| Formula | Symmetry | Theory | Result |
|---|---|---|---|
| TaTe4I | P-1 | r2SCAN+rVV10 shifted to the HSE06 gap | refractive index at long wavelengths 4.01; electronic permittivity 16.1; refractive index at 589 nm 3.58; birefringence at long wavelengths 0.853; birefringence at 589 nm 2.551; onset of direct absorption at 1 per μm 0.83 eV |
| C16H26Cl4N2O8Pt | P-1 | r2SCAN+rVV10 shifted to the HSE06 gap | refractive index at long wavelengths 1.76; electronic permittivity 3.11; refractive index at 589 nm 1.80; birefringence at long wavelengths 0.277; birefringence at 589 nm 0.318; Abbe number 25 |
| CaEu(OH)2Cl2 | P3m1 | r2SCAN shifted to the HSE06 gap | refractive index at long wavelengths 1.73; electronic permittivity 2.99; refractive index at 589 nm 1.78; birefringence at long wavelengths 0.044; birefringence at 589 nm 0.069; Abbe number 16 |
| K2AgIn3F12 | R-3m | r2SCAN shifted to the HSE06 gap | refractive index at long wavelengths 1.44; electronic permittivity 2.07; refractive index at 589 nm 1.45; birefringence at long wavelengths 0.018; birefringence at 589 nm 0.019; Abbe number 68 |